Simulation summary

formula & method & root-mean-square Fermi velocity [10⁵ m/s] \\
\hline
B2 TaRu & DFT (r2SCAN) & 5.01 \\